Computed values

Within PBEsol, tetragonal ZrO2:Ce (P42/nmc, Ce at 12.5% of cations) (-2% biaxial strain relative to the polar phase's (001) plane, lowest-energy orientation for this phase, one Zr28Ce4O64 SQS cell) (remark: the same calculation in r2SCAN+rVV10 missed its lab check) is found to have a ΔE vs. polar Pca21 film of -12.0 meV per formula unit.